Computed values

scandium monotelluride (P-6m2)
functional: RPA@r2SCAN
total energy with respect to the NiAs structure type: 54.90 meV atom⁻¹

niobium monosulfide (P6_3/mmc), initially wurtzite
functional: PET-OMat-S (machine-learned potential)
total energy with respect to the NiAs structure type: 399.9 meV atom⁻¹